1. NaLi3PtO4 in Cm: HSE06 energy of mixing from Li4PtO4 and Na4PtO4 in the I4/m structure 33.59 meV/atom